Computed values

| compound | case | method | remark | thermodynamic threshold (T = 0 K) [eV] |
|---|---|---|---|---|
| the gas-phase dissociative electron attachment e⁻ + GaMe2(PH3) → GaMe(PH3)⁻ + CH3 | - | ωB97M-V//ωB97X-D3(BJ) | not checked against measurements; a structure keeps a stray imaginary mode | 1.63 |
| the gas-phase dissociative electron attachment e⁻ + i-C3F7I → CF3CICF3 + F⁻ | parent molecule: heptafluoro-2-iodopropane | r2SCAN-D4//ωB97X-D3(BJ) | not checked against measurements | 0.98 |
| the gas-phase dissociative ionization e⁻ + SiOF2 → SiF2⁺ + O + 2 e⁻ | - | B2GP-PLYP-D3(BJ)//ωB97X-D3(BJ) | not checked against measurements | 15.87 |
| gas-phase dissociative ionization e⁻ + dmp → (CH3)2NCH2CHCH2⁺ + H + 2 e⁻ | parent molecule: 3-dimethylaminopropyl radical | r2SCAN-D4//ωB97X-D3(BJ) | not checked against measurements | 8.98 |
| gas-phase dissociative ionization e⁻ + GeMe2Br2 → GeMeBr2⁺ + CH3 + 2 e⁻ | - | B2GP-PLYP-D3(BJ)//ωB97X-D3(BJ) | not checked against measurements | 10.70 |
| the gas-phase ion-pair formation e⁻ + SiClBr2 → SiClBr⁺ + Br⁻ + e⁻ | - | r2SCAN-D4//ωB97X-D3(BJ) | not checked against measurements | 8.31 |
| the gas-phase dissociative electron attachment e⁻ + SiFCl3 → SiCl3⁻ + F | - | ωB97M-V//ωB97X-D3(BJ) | not checked against measurements | 3.61 |
| AlCl + Br⁻ channel of DEA to gaseous AlClBr | - | ωB97M-V//ωB97X-D3(BJ) | not checked against measurements | -1.13 |
| gas-phase EI fragmentation HfF2Cl + e⁻ → [HfF2]⁺ + Cl + 2e⁻ | - | ωB97M-V//ωB97X-D3(BJ) | not checked against measurements | 12.77 |
| appearance of F⁺ from gaseous HfF(OH)3 under electron impact (co-products: Hf(OH)3 + 2 e⁻) | - | PBE0-D3(BJ)//ωB97X-D3(BJ) | not checked against measurements | 24.19 |
| electron-impact fragmentation of WOF4(AsH3) gas into the cation WF4(AsH3)⁺ and the atomic anion O⁻ | - | B2GP-PLYP-D3(BJ)//ωB97X-D3(BJ) | not checked against measurements | 13.67 |
| dissociative ionization of gaseous GeH3(SH) by electron impact to give GeH3 + SH⁺ + 2 e⁻ | - | PBE0-D3(BJ)//ωB97X-D3(BJ) | not checked against measurements | 13.63 |